Relaxed structures from a DFT study of the reaction SiH3(NiPr2) → SiH3* + NiPr2* (dissociative adsorption) on bare W(110)

They can include metastable forms and reference structures, such as a clean host or a free molecule. Learned potentials proposed many of the starting structures, and made any amorphous part.

A slab (C6H17NSiW64), relaxed in r2SCAN+rVV10 with the first 32 atoms held:
89
Lattice="10.9511 0 0 -3.6504 10.3248 0 0 0 25" pbc="T T F"
W 0.913 1.291 6
W 3.65 1.291 6
W 6.388 1.291 6
W 9.126 1.291 6
W 0 3.872 6
W 2.738 3.872 6
W 5.475 3.872 6
W 8.213 3.872 6
W -0.913 6.453 6
W 1.825 6.453 6
W 4.563 6.453 6
W 7.301 6.453 6
W -1.825 9.034 6
W 0.913 9.034 6
W 3.65 9.034 6
W 6.388 9.034 6
W 0 0 8.235
W 2.738 0 8.235
W 5.476 0 8.235
W 8.213 0 8.235
W -0.913 2.581 8.235
W 1.825 2.581 8.235
W 4.563 2.581 8.235
W 7.301 2.581 8.235
W -1.825 5.162 8.235
W 0.913 5.162 8.235
W 3.65 5.162 8.235
W 6.388 5.162 8.235
W -2.738 7.744 8.235
W 0 7.744 8.235
W 2.738 7.744 8.235
W 5.475 7.744 8.235
W 0.91 1.293 10.473
W 3.65 1.275 10.473
W 6.379 1.299 10.463
W 9.119 1.294 10.485
W 0.007 3.869 10.477
W 2.749 3.864 10.485
W 5.49 3.875 10.477
W 8.23 3.885 10.459
W 1.83 6.448 10.478
W -0.912 6.452 10.488
W 4.559 6.455 10.475
W 7.296 6.46 10.485
W -1.833 9.036 10.483
W 0.905 9.015 10.459
W 3.644 9.04 10.487
W 6.384 9.037 10.479
W 2.715 0 12.623
W 10.937 0.001 12.648
W -0.888 2.578 12.644
W -1.823 5.166 12.631
W 0.915 5.16 12.642
W 6.379 5.184 12.624
W -0.002 7.743 12.63
W 2.751 7.725 12.647
W 8.211 7.746 12.65
W 5.471 7.758 12.649
W 1.809 2.581 12.654
W 4.511 2.612 12.718
W 7.33 2.593 12.686
W 3.644 5.177 12.654
W 1.821 10.298 12.687
W 4.583 10.314 12.656
H 4.52 2.625 14.521
H 7.274 2.729 14.486
H 1.767 10.252 14.474
Si 6.007 1.583 14.565
H 8.826 1.643 15.829
H 4.176 0.619 16.098
H 7.553 3.895 16.234
N 6.05 1.486 16.261
H 8.39 0.237 16.808
C 8.47 1.326 16.813
H 2.064 9.178 16.843
C 4.883 0.85 16.906
C 7.126 1.966 17.148
C 7.216 3.491 17.191
H 3.869 2.714 17.333
H 6.246 3.931 17.424
H 9.225 1.617 17.548
C 1.605 9.852 17.569
C 4.165 1.803 17.856
H 7.933 3.805 17.953
H 0.716 9.367 17.977
H 6.85 1.628 18.151
H 3.267 1.326 18.254
H 2.309 10.001 18.391
H 4.795 2.08 18.704

A slab (C6H17NSiW64), relaxed in r2SCAN+rVV10 with the first 32 atoms held:
89
Lattice="10.9511 0 0 -3.6504 10.3248 0 0 0 25" pbc="T T F"
W 0.913 1.291 6
W 3.65 1.291 6
W 6.388 1.291 6
W 9.126 1.291 6
W 0 3.872 6
W 2.738 3.872 6
W 5.475 3.872 6
W 8.213 3.872 6
W -0.913 6.453 6
W 1.825 6.453 6
W 4.563 6.453 6
W 7.301 6.453 6
W -1.825 9.034 6
W 0.913 9.034 6
W 3.65 9.034 6
W 6.388 9.034 6
W 0 0 8.235
W 2.738 0 8.235
W 5.476 0 8.235
W 8.213 0 8.235
W -0.913 2.581 8.235
W 1.825 2.581 8.235
W 4.563 2.581 8.235
W 7.301 2.581 8.235
W -1.825 5.162 8.235
W 0.913 5.162 8.235
W 3.65 5.162 8.235
W 6.388 5.162 8.235
W -2.738 7.744 8.235
W 0 7.744 8.235
W 2.738 7.744 8.235
W 5.475 7.744 8.235
W 0.911 1.292 10.475
W 3.653 1.278 10.482
W 6.381 1.296 10.461
W 9.12 1.294 10.485
W 0.006 3.869 10.476
W 2.748 3.864 10.483
W 5.488 3.875 10.479
W 8.23 3.885 10.458
W 1.83 6.448 10.475
W -0.912 6.452 10.487
W 4.561 6.454 10.474
W 7.296 6.459 10.485
W -1.833 9.037 10.486
W 0.906 9.013 10.458
W 3.645 9.039 10.485
W 6.383 9.038 10.481
W 2.715 0 12.631
W -0.892 2.575 12.644
W -1.823 5.165 12.63
W 0.917 5.159 12.64
W 6.382 5.186 12.628
W -0.001 7.739 12.629
W 2.751 7.721 12.644
W 10.935 0 12.651
W 1.81 2.58 12.653
W 4.505 2.625 12.71
W 7.331 2.599 12.679
W 3.647 5.177 12.653
W 8.21 7.746 12.651
W 5.47 7.758 12.65
W 1.818 10.286 12.685
W 4.571 10.314 12.666
H 5.092 0.023 14.435
H 7.186 2.824 14.448
H 4.606 2.555 14.547
Si 5.998 1.541 14.557
H 3.366 9.813 15.769
H 5.775 4.1 16.043
N 6.174 1.316 16.234
H 8.862 0.98 16.405
H 3.741 2.613 16.649
C 6.899 0.106 16.669
H 7.353 3.729 16.755
C 6.276 3.709 16.933
C 8.303 0.438 17.171
C 5.796 2.298 17.265
H 1.475 9.339 17.259
H 5.197 9.846 17.408
C 4.292 2.278 17.532
C 2.449 9.608 17.672
H 3.953 1.272 17.78
H 6.046 4.386 17.758
H 2.987 8.689 17.912
H 8.273 1.051 18.074
H 6.307 1.988 18.182
H 4.039 2.946 18.358
H 2.291 10.152 18.606

A slab (C6H17NSiW64), relaxed in r2SCAN+rVV10 with the first 32 atoms held:
89
Lattice="10.9511 0 0 -3.6504 10.3248 0 0 0 25" pbc="T T F"
W 0.913 1.291 6
W 3.65 1.291 6
W 6.388 1.291 6
W 9.126 1.291 6
W 0 3.872 6
W 2.738 3.872 6
W 5.475 3.872 6
W 8.213 3.872 6
W -0.913 6.453 6
W 1.825 6.453 6
W 4.563 6.453 6
W 7.301 6.453 6
W -1.825 9.034 6
W 0.913 9.034 6
W 3.65 9.034 6
W 6.388 9.034 6
W 0 0 8.235
W 2.738 0 8.235
W 5.476 0 8.235
W 8.213 0 8.235
W -0.913 2.581 8.235
W 1.825 2.581 8.235
W 4.563 2.581 8.235
W 7.301 2.581 8.235
W -1.825 5.162 8.235
W 0.913 5.162 8.235
W 3.65 5.162 8.235
W 6.388 5.162 8.235
W -2.738 7.744 8.235
W 0 7.744 8.235
W 2.738 7.744 8.235
W 5.475 7.744 8.235
W 0.912 1.291 10.488
W 3.654 1.283 10.484
W 6.391 1.289 10.473
W 9.121 1.296 10.477
W -0.007 3.875 10.479
W 2.722 3.859 10.459
W 5.461 3.867 10.472
W 8.202 3.88 10.486
W 1.831 6.449 10.486
W 4.573 6.448 10.463
W -0.911 6.45 10.475
W 7.299 6.466 10.479
W -1.818 9.032 10.485
W 0.917 9.03 10.479
W 3.656 9.029 10.486
W 6.395 9.054 10.46
W 0.003 0.005 12.631
W 8.201 0.022 12.643
W 1.825 2.579 12.631
W 4.57 2.56 12.623
W 10.035 2.584 12.642
W 0.892 5.169 12.646
W -2.717 7.743 12.627
W 0.015 7.744 12.648
W 1.83 10.313 12.648
W 2.741 0 12.651
W 7.305 2.567 12.652
W 6.433 5.124 12.715
W -1.812 5.163 12.655
W 3.629 5.152 12.682
W 2.725 7.76 12.659
W 5.48 7.775 12.687
H 3.602 5.094 14.471
H 6.425 5.197 14.522
H 5.765 7.705 14.466
Si 4.943 6.199 14.577
H 4.555 9.133 15.626
H 4.488 3.477 15.666
N 4.794 6.295 16.273
H 6.89 8.161 16.283
H 6.054 3.84 16.406
H 2.41 4.851 16.408
H 3.112 8.43 16.364
C 4.98 3.793 16.59
C 4.147 8.722 16.552
C 4.44 5.121 17.109
C 4.962 7.539 17.065
C 6.437 7.894 17.241
H 4.792 3.017 17.334
C 2.932 5.058 17.345
H 4.15 9.523 17.294
H 2.557 6.005 17.738
H 6.991 7.049 17.654
H 6.551 8.747 17.914
H 2.684 4.268 18.057
H 4.934 5.298 18.073
H 4.559 7.292 18.053

A slab (C6H17NSiW64), relaxed in r2SCAN+rVV10 with the first 32 atoms held:
89
Lattice="10.9511 0 0 -3.6504 10.3248 0 0 0 25" pbc="T T F"
W 0.913 1.291 6
W 3.65 1.291 6
W 6.388 1.291 6
W 9.126 1.291 6
W 0 3.872 6
W 2.738 3.872 6
W 5.475 3.872 6
W 8.213 3.872 6
W -0.913 6.453 6
W 1.825 6.453 6
W 4.563 6.453 6
W 7.301 6.453 6
W -1.825 9.034 6
W 0.913 9.034 6
W 3.65 9.034 6
W 6.388 9.034 6
W 0 0 8.235
W 2.738 0 8.235
W 5.476 0 8.235
W 8.213 0 8.235
W -0.913 2.581 8.235
W 1.825 2.581 8.235
W 4.563 2.581 8.235
W 7.301 2.581 8.235
W -1.825 5.162 8.235
W 0.913 5.162 8.235
W 3.65 5.162 8.235
W 6.388 5.162 8.235
W -2.738 7.744 8.235
W 0 7.744 8.235
W 2.738 7.744 8.235
W 5.475 7.744 8.235
W 0.92 1.276 10.482
W 3.665 1.281 10.478
W 6.392 1.31 10.456
W 9.131 1.288 10.474
W 0.006 3.866 10.463
W 2.747 3.867 10.483
W 5.462 3.885 10.487
W 8.211 3.868 10.471
W -0.919 6.43 10.45
W 1.834 6.451 10.487
W 4.554 6.466 10.479
W 7.3 6.461 10.475
W -1.83 9.014 10.481
W 0.9 9.036 10.47
W 3.635 9.041 10.486
W 6.382 9.039 10.48
W -0.915 2.586 12.631
W 1.796 2.578 12.626
W 7.319 2.59 12.613
W 0.905 5.149 12.633
W -1.806 5.174 12.622
W 6.422 5.185 12.616
W -0.016 7.692 12.649
W 5.445 7.754 12.638
W 8.202 7.757 12.641
W 4.583 10.322 12.644
W 2.684 0.014 12.723
W 5.5 0.048 12.675
W 4.591 2.636 12.709
W 3.62 5.141 12.735
W 2.74 7.705 12.67
W 7.278 10.321 12.658
H 2.776 0.037 14.546
H 5.47 0.04 14.504
N 4.116 3.884 14.514
Si 0.513 9.24 14.507
H 2.333 2.797 14.645
H 5.917 4.961 14.597
H 6.366 2.489 15.167
H 1.857 5.268 15.186
C 2.967 3.398 15.35
C 5.284 4.375 15.319
C 6.228 3.314 15.878
C 2.029 4.463 15.913
H 4.308 6.207 15.946
H 4.009 1.616 16.024
H 0.554 9.147 15.991
H 7.202 3.77 16.065
H 1.066 4.003 16.142
C 3.331 2.374 16.416
C 4.955 5.434 16.363
H 2.417 1.874 16.745
H 5.887 5.905 16.683
H 5.869 2.886 16.813
H 2.413 4.919 16.824
H 4.484 5.001 17.246
H 3.783 2.844 17.29

A slab (C6H17NSiW64), relaxed in r2SCAN+rVV10 with the first 32 atoms held:
89
Lattice="10.9511 0 0 -3.6504 10.3248 0 0 0 25" pbc="T T F"
W 0.913 1.291 6
W 3.65 1.291 6
W 6.388 1.291 6
W 9.126 1.291 6
W 0 3.872 6
W 2.738 3.872 6
W 5.475 3.872 6
W 8.213 3.872 6
W -0.913 6.453 6
W 1.825 6.453 6
W 4.563 6.453 6
W 7.301 6.453 6
W -1.825 9.034 6
W 0.913 9.034 6
W 3.65 9.034 6
W 6.388 9.034 6
W 0 0 8.235
W 2.738 0 8.235
W 5.476 0 8.235
W 8.213 0 8.235
W -0.913 2.581 8.235
W 1.825 2.581 8.235
W 4.563 2.581 8.235
W 7.301 2.581 8.235
W -1.825 5.162 8.235
W 0.913 5.162 8.235
W 3.65 5.162 8.235
W 6.388 5.162 8.235
W -2.738 7.744 8.235
W 0 7.744 8.235
W 2.738 7.744 8.235
W 5.475 7.744 8.235
W 6.393 9.059 10.445
W 0.92 1.292 10.474
W 3.664 1.276 10.493
W 6.373 1.297 10.49
W 9.119 1.297 10.463
W 2.737 3.849 10.461
W -0.002 3.871 10.474
W 5.461 3.88 10.479
W 8.206 3.887 10.48
W -0.906 6.446 10.475
W 1.841 6.446 10.484
W 4.576 6.451 10.468
W 7.306 6.473 10.479
W -1.826 9.024 10.471
W 0.92 9.026 10.481
W 3.636 9.039 10.488
W 8.217 0.012 12.628
W -0.909 2.574 12.63
W 1.816 2.571 12.622
W 7.331 2.588 12.625
W 0.897 5.161 12.643
W 0.033 7.719 12.627
W 8.22 7.723 12.625
W 5.487 7.801 12.644
W -0.954 10.281 12.629
W 7.271 10.309 12.614
W 4.552 2.534 12.735
W 3.632 5.121 12.668
W -1.802 5.161 12.657
W 6.441 5.156 12.721
W 2.73 7.787 12.669
W 5.487 0.029 12.756
H 3.63 5.163 14.495
H 6.376 5.17 14.538
Si 4.958 6.263 14.5
N 5.07 1.392 14.568
H 7.063 2.164 14.624
H -1.312 10.317 14.669
H 2.265 2.34 15.059
H 0.149 9.317 15.164
H 3.552 10.117 15.237
C 6.302 1.768 15.345
C -0.461 10.188 15.396
C 3.993 1.126 15.603
C 3.036 2.291 15.847
H 3.533 3.256 15.879
H 5.612 3.747 15.911
C 6.994 0.57 15.983
H 4.919 6.34 15.986
H -1.039 9.97 16.301
H 7.94 0.879 16.432
C 6.129 2.899 16.353
H 4.528 0.96 16.542
H 7.119 3.24 16.662
H 6.378 0.119 16.765
H 2.498 2.137 16.787
H 5.594 2.578 17.249

A slab (C6H17NSiW64), relaxed in r2SCAN+rVV10 with the first 32 atoms held:
89
Lattice="10.9511 0 0 -3.6504 10.3248 0 0 0 25" pbc="T T F"
W 0.913 1.291 6
W 3.65 1.291 6
W 6.388 1.291 6
W 9.126 1.291 6
W 0 3.872 6
W 2.738 3.872 6
W 5.475 3.872 6
W 8.213 3.872 6
W -0.913 6.453 6
W 1.825 6.453 6
W 4.563 6.453 6
W 7.301 6.453 6
W -1.825 9.034 6
W 0.913 9.034 6
W 3.65 9.034 6
W 6.388 9.034 6
W 0 0 8.235
W 2.738 0 8.235
W 5.476 0 8.235
W 8.213 0 8.235
W -0.913 2.581 8.235
W 1.825 2.581 8.235
W 4.563 2.581 8.235
W 7.301 2.581 8.235
W -1.825 5.162 8.235
W 0.913 5.162 8.235
W 3.65 5.162 8.235
W 6.388 5.162 8.235
W -2.738 7.744 8.235
W 0 7.744 8.235
W 2.738 7.744 8.235
W 5.475 7.744 8.235
W 0.914 1.297 10.507
W 3.645 1.297 10.476
W 6.382 1.303 10.477
W 9.119 1.289 10.462
W 0.013 3.856 10.487
W 2.75 3.866 10.488
W 5.483 3.884 10.459
W 8.227 3.862 10.482
W -0.909 6.447 10.471
W 1.829 6.456 10.464
W 4.562 6.457 10.483
W 7.301 6.452 10.481
W -1.835 9.027 10.456
W 0.902 9.034 10.48
W 3.641 9.037 10.479
W 6.384 9.032 10.472
W 8.207 0.008 12.627
W 7.336 2.574 12.617
W -1.833 5.184 12.625
W 0.924 5.176 12.614
W 3.65 5.17 12.632
W 6.39 5.168 12.628
W -2.735 7.735 12.627
W 0.012 7.735 12.623
W 2.739 7.748 12.647
W 5.468 7.744 12.64
W 7.285 10.298 12.619
W -0.891 2.615 12.73
W 4.545 2.618 12.706
W -0.937 10.293 12.706
W 1.861 10.303 12.671
W 1.772 2.557 12.779
Si 4.072 1.004 14.54
H 4.561 2.686 14.518
H -0.963 10.269 14.524
N 0.341 2.646 14.567
H 0.431 4.737 14.57
H 0.304 0.576 14.735
H 8.875 1.599 15.226
C 0.453 3.922 15.345
C 0.1 1.43 15.425
H 2.612 3.76 15.564
H 9.259 4.133 15.65
C 9.619 1.251 15.945
H 4.156 0.972 16.019
H 9.442 0.185 16.109
C 1.752 4.14 16.118
C -0.758 4.286 16.197
H 2.091 1.422 16.33
H 1.895 5.215 16.251
H -0.688 5.341 16.471
C 1.059 1.208 16.589
H 0.994 0.161 16.895
H 9.461 1.764 16.893
H -0.787 3.706 17.12
H 1.731 3.682 17.106
H 0.78 1.818 17.449

A slab (C6H17NSiW64), relaxed in r2SCAN+rVV10 with the first 32 atoms held:
89
Lattice="10.9511 0 0 -3.6504 10.3248 0 0 0 25" pbc="T T F"
W 0.913 1.291 6
W 3.65 1.291 6
W 6.388 1.291 6
W 9.126 1.291 6
W 0 3.872 6
W 2.738 3.872 6
W 5.476 3.872 6
W 8.213 3.872 6
W -0.913 6.453 6
W 1.825 6.453 6
W 4.563 6.453 6
W 7.301 6.453 6
W -1.825 9.034 6
W 0.913 9.034 6
W 3.65 9.034 6
W 6.388 9.034 6
W 0 0 8.235
W 2.738 0 8.235
W 5.476 0 8.235
W 8.213 0 8.235
W -0.913 2.581 8.235
W 1.825 2.581 8.235
W 4.563 2.581 8.235
W 7.301 2.581 8.235
W -1.825 5.162 8.235
W 0.913 5.162 8.235
W 3.65 5.162 8.235
W 6.388 5.162 8.235
W -2.738 7.744 8.235
W 0 7.744 8.235
W 2.738 7.744 8.235
W 5.476 7.744 8.235
W 0.904 1.294 10.458
W 3.633 1.292 10.487
W 6.378 1.303 10.479
W 9.122 1.294 10.486
W 0.014 3.867 10.485
W 2.758 3.874 10.465
W 5.489 3.86 10.487
W 8.231 3.866 10.478
W -0.91 6.453 10.475
W 1.821 6.458 10.479
W 4.564 6.452 10.473
W 7.309 6.455 10.474
W -1.834 9.037 10.491
W 0.902 9.033 10.469
W 3.642 9.038 10.468
W 6.378 9.022 10.458
W -1.809 5.155 12.638
W 0.904 5.177 12.63
W 3.654 5.183 12.616
W 6.396 5.192 12.614
W -2.723 7.73 12.642
W -0.016 7.744 12.644
W 2.737 7.74 12.632
W 5.466 7.744 12.621
W -0.903 10.31 12.646
W 1.811 10.304 12.613
W 4.546 10.312 12.612
W 7.285 2.545 12.735
W 1.88 2.597 12.701
W 4.605 2.624 12.73
W 9.995 2.594 12.694
W 7.287 10.292 12.7
Si 0.589 1.536 14.542
H 1.999 2.617 14.502
N 5.941 2.574 14.522
H -3.533 10.169 14.508
H 5.552 0.517 14.617
H 6.345 4.626 14.619
H 8.011 0.944 15.21
H 3.884 4.239 15.193
C 5.87 1.317 15.339
C 6.018 3.83 15.34
C 7.184 0.8 15.918
C 4.704 4.354 15.913
H 0.647 1.507 16.025
H 3.811 1.629 15.953
H 8.073 3.51 15.958
H 4.815 5.417 16.135
H 3.437 10.056 16.116
C 4.754 1.277 16.375
C 7.131 3.863 16.379
H 4.619 0.242 16.697
H 7.268 4.897 16.703
H 4.414 3.844 16.83
H 7.454 1.295 16.85
H 4.999 1.868 17.259
H 6.88 3.272 17.261
